First-principles data

formula & symmetry & system & theory & remark & result \\
\hline
trigonal Ge2As2Te5 & P-3m1 & substitutional vanadium on the Ge site, 1 of 8 replaced & HSE06 & doubtful: it includes the strain energy of another functional's geometry & substitution energy -1.74 eV \\
monoclinic In2S5 & Cc & neutral S_i defect, 28-atom simulation cell & HSE06 & doubtful: this method may have relaxed the cell to another structure than the given one & theoretical widest gap near the Fermi level 2.037 eV; theoretical gap between filled and empty levels 2.037 eV \\
La4AgZn3 & P4/mmm & Zr substituting for La (next to 4 Ag, 6 La and 4 Zn), 1 in 16 & HSE06 & - & density of states within about 0.4 eV of the Fermi level 0.786 states/eV per atom \\
monoclinic Sn3Ge3Si & Cm & neutral V_Sn defect (site 5 of 6), 42-atom simulation cell, with respect to the elemental phases & PET-OMAD-S (machine-learned potential) & - & defect formation energy 1.24 eV \\
monoclinic Cd5ZnS2SeTe3 & Cm & - & OFR2 & - & energy of formation -0.57 eV/atom \\
W2Mo4C5Si & P3m1 & V substituting for W (6-fold site), 25% V & LDA & - & density of states within about 0.4 eV of the Fermi level 0.397 states/eV per atom \\
double perovskite WMnCa2O6 & - & neutral V_O defect (next to 1 Ca, 1 Mn and 1 W), 40-atom simulation cell, with respect to the elemental phases & r2SCAN+rVV10 & not the ground state; doubtful: it includes the strain energy of another functional's geometry & defect formation energy 6.40 eV \\
Mg8Pt2Bi3 & Cmmm & neutral Bi vacancy (11-fold site), 26-atom cell & HLE17 & - & density of states within about 0.4 eV of the Fermi level 0.328 states/eV per atom \\
cubic Cs2PoI6 & Fm-3m & (111) slab, 20.3 Å thick & r2SCAN & - & surface energy 0.06 J/m2 \\
cubic IrFr3F6 & Fm-3m & neutral V_F defect, 30-atom simulation cell & PBEsol & - & net spin moment of the cell 1 μB \\
hexagonal ordered In0.5Ga0.5Se0.5Te0.5 & P6_3mc & Zn_In defect, 1 of 8 replaced & HSE06+D3(BJ) & - & theoretical gap between filled and empty levels 0.000 eV \\
monoclinic TbH2O2Cl & P2_1/m & (010) slab, 3.6 Å thick & PBEsol & not the ground state; doubtful: the cells may differ in a second way, such as a distortion that only some of them made, so their differences needn't come from the stated change & electron affinity 4.08 eV \\